Calculated properties

- tetragonal YbCr2Si2 (#139): mBEEF (remark: 4f moments left out) magnetic moment 0.05 Bohr magnetons per atom
- tetragonal YNpSb2 (#123): PBEsol+SOC magnetic moment 0.87 Bohr magnetons per atom
- LaCrS3 (Pnma), (001) surface, 13.0 Å film: DFT-PBEsol magnetic moment 0.60 Bohr magnetons per atom
- monoclinic CaCr2O6 (#12): LAK magnetic moment 0.22 Bohr magnetons per atom
- Fe5Ir4 (I4/mmm), (100) surface, 7.8 Å film: DFT-PBEsol magnetic moment 1.27 Bohr magnetons per atom
- tetragonal CrPd4 (#87), (001) facet, 5.8 Å thick film: DFT-HSE06 (remark: not the ground state) magnetic moment 0.73 Bohr magnetons per atom
- Fe4IrAl5, (110) film, about 8 Å thick, with In for the outermost Al: DFT-r2SCAN magnetic moment 1.00 Bohr magnetons per atom
- orthorhombic FeCo4Pt6Cu (#25): r2SCAN+rVV10 magnetic moment 1.14 Bohr magnetons per atom
- trigonal Ir2BiO6 (#162): DFT-r2SCAN (remark: not the ground state) magnetic moment 0.26 Bohr magnetons per atom
- rhombohedral TaCo2Ni (#166), (0001) facet, 18.5 Å thick film: DFT-PBEsol magnetic moment 0.22 Bohr magnetons per atom
- tetragonal FePd3 (#139), (100) facet, 3.8 Å thick film: BLYP magnetic moment 1.09 Bohr magnetons per atom
- hexagonal W2MoCrN4 (#189): DFT-HSE06 (remark: doubtful) magnetic moment 0.23 Bohr magnetons per atom
- Fe3Pt2Ni (C2/m), (100) surface, 12.8 Å film: r2SCAN+rVV10 magnetic moment 1.79 Bohr magnetons per atom
- trigonal CoNiCu6 (#156), (11-20) facet, 6.2 Å thick film: r2SCAN+rVV10 magnetic moment 0.31 Bohr magnetons per atom
- cubic Gd3GaO (#221): DFT-r2SCAN magnetic moment 4.47 Bohr magnetons per atom
- TiHf2NbO8 (Cmmm), (010) surface, 10.2 Å film: DFT-PBEsol magnetic moment 0.04 Bohr magnetons per atom
- orthorhombic ScMnGe (#62): HISS (remark: not the ground state) magnetic moment 1.30 Bohr magnetons per atom
- Co3Al (P-6m2), (11-20) surface, 3.8 Å film: DFT-PBEsol magnetic moment 1.15 Bohr magnetons per atom
- orthorhombic TaMn2Co3 (#65), (010) facet, 6.2 Å thick film: DFT-PBEsol magnetic moment 1.37 Bohr magnetons per atom
- TbCuGe (P63mc): DFT-PBEsol magnetic moment 1.99 Bohr magnetons per atom
- Ti4VGa5 (P4/mmm), (101) surface, 8.1 Å film: DFT-r2SCAN (remark: doubtful) magnetic moment 0.27 Bohr magnetons per atom
- orthorhombic MnFe4 (#69), (010) facet, 5.9 Å thick film: DFT-PBEsol (remark: doubtful) magnetic moment 2.12 Bohr magnetons per atom
- orthorhombic RuCo4Ni (#38), (010) facet, 7.5 Å thick film: DFT (LDA) magnetic moment 1.16 Bohr magnetons per atom
- Rb2MoWBr12 (R-3m): BEEF-vdW magnetic moment 0.12 Bohr magnetons per atom